## Cr2F7 in Imma
r2SCAN+U shifted to the HSE06 gap results
refractive index at 589 nm (along a): 1.56
refractive index at 589 nm (along b): 1.59
refractive index at 589 nm (along c): 1.75

## C16H14CuI2N2O5 in P-1
r2SCAN+rVV10 results
energy of formation: -0.27 eV per atom